[LDA] K4Sc14Se21 [C2/m, no. 12]: magnetic moment per atom = 0.0 μB per atom